{"formula": "clean m-HfO2(001)", "case": "surface Hf atom (bonded to 6 O, and to Cl of the adsorbate; 1.2 Å below the adsorbate-free surface's top heavy atom; one of 2 alike) beside reacted BCl3 (split into BCl2 (on Hf and O) and Cl (on Hf)), coverage 0.95 per nm²", "xc": "r2SCAN ΔSCF on r2SCAN+rVV10 geometries", "remark": "its lab check passed, but had no case like this; the surface is metastable, as it has a lower form; other products may be lower; less sure for a transition metal in a compound", "ΔE_B(Hf 4f7/2) relative to the substrate line [eV]": 0.09, "Hf 4f7/2 initial-state shift vs. the substrate line [eV]": -0.06, "final-state term of ΔE_B(Hf 4f7/2) relative to the substrate peak [eV]": 0.15}
{"formula": "silanol-terminated SiO2 (α-cristobalite, (101) face) with 4.9 single ≡Si–OH sites per nm²", "case": "Hf atom (in Br3Hf; bonded to 3 Br, and to 2 O of the surface) of the adsorbed product of the step O-H* + HfBr4 → O-HfBr3* + HBr, coverage 0.61 per nm²", "xc": "r2SCAN ΔSCF on r2SCAN+rVV10 geometries", "remark": "not checked against measurements; the product may have lower forms; less sure for a transition metal in a compound", "Hf 4f7/2 CLS relative to Hf coordinated to 4 Br in an isolated HfBr4 molecule [eV]": -0.78, "Hf 4f7/2 binding-energy shift excluding final-state relaxation, relative to Hf coordinated to 4 Br in gaseous HfBr4 [eV]": -0.34, "Hf 4f7/2 core-level shift minus its initial-state part, relative to Hf bonded to 4 Br in gas-phase HfBr4 [eV]": -0.44}